Within HSE06 hybrid DFT, trigonal NiMgBaF6 (space group P-31c, No. 163) is found to have a sizes of the largest moments within atomic spheres (Ni) of 1.76 μB.

Within r2SCAN meta-GGA, hexagonal AlHf4AsN2 (space group P-6m2, No. 187) is found to have an energy of formation of -1.26 eV/atom.

Within r2SCAN meta-GGA, tetragonal AuPdYSi2 (space group I-4m2, No. 119) is found to have a states at the Fermi level of 0.29 per eV per atom.

orthorhombic Rh6RuNi5 (space group Cmmm, No. 65) was studied in r2SCAN meta-GGA, where its mean Bader charge (Ni) equals 0.19 e, its mean Bader charge (Ru) equals 0.19 e and its mean Bader charge (Rh) equals -0.19 e.

Ba2CoSi2O7 (space group P-421m) was studied in HSE06 hybrid DFT, where its sizes of the largest moments within atomic spheres (Co) equals 2.55 μB.

Sn-119 Moessbauer spectrometry of cubic SnCdLi2 (space group Fm-3m, No. 225) was studied in r2SCAN meta-GGA, where its isomer shift against CaSnO3 or SnO2 (Sn) equals 2.15 mm/s and its quadrupole splitting (Sn) equals 0.00 mm/s.

tetragonal Ni12FeCr3 (space group P4/mmm, No. 123) was studied in r2SCAN meta-GGA, where its energy of formation equals -0.01 eV/atom.

Within r2SCAN meta-GGA, SrYNi2P2 (space group P-3m1) is found to have a resistivity times mean free path along worst axis of 289 ×10⁻¹⁶ Ω m².

Within r2SCAN meta-GGA, tetragonal InIr4Y5 (space group P4/mmm, No. 123) is found to have a mean Bader charge (Y) of 1.65 e, a mean Bader charge (Ir) of -1.79 e and a mean Bader charge (In) of -1.09 e.

Mg2Ag9Zn (space group P4/mmm) was studied in r2SCAN meta-GGA, where its reflectance (450 nm) equals 51 %, its reflectance (550 nm) equals 89 %, its reflectance (633 nm) equals 95 % and its reflectance (650 nm) equals 95 %.

monoclinic Zn11NiSr (space group C2/m, No. 12) was studied in r2SCAN meta-GGA, where its colour CIELAB (L*) equals 86, its colour CIELAB (a*) equals -1, its colour CIELAB (b*) equals -1 and its colour CIELAB (C*) equals 2.

triclinic C12H8F2OS (space group P-1, No. 2) was studied in r2SCAN+rVV10, where its mean Bader basin volume (C) equals 10.5 Å³, its mean Bader basin volume (H) equals 6.2 Å³, its mean Bader basin volume (O) equals 18.0 Å³, its mean Bader basin volume (S) equals 7.1 Å³ and its mean Bader basin volume (F) equals 15.6 Å³.

tetragonal Cu6ScSi2 (space group P4/mmm, No. 123) was studied in r2SCAN meta-GGA, where its states at the Fermi level equals 0.33 per eV per atom.

orthorhombic TiZrK2O5 (space group Cmc21, No. 36) was studied in r2SCAN meta-GGA, where its hole mass (along a) equals 5.1 m_e, its hole mass (along c) equals 8.4 m_e and its hole mass (along b) equals 35 m_e.

cubic MnFe2Si (space group Fm-3m, No. 225) was studied in r2SCAN meta-GGA, where its colour CIELAB (L*) equals 76, its colour CIELAB (a*) equals 2, its colour CIELAB (b*) equals -4 and its colour CIELAB (C*) equals 4.

orthorhombic CrYO3 (space group Pnma, No. 62) was studied in r2SCAN+U, where its electron mass (along a) equals 1.2 m_e, its electron mass (along c) equals 1.2 m_e and its electron mass (along b) equals 1.7 m_e.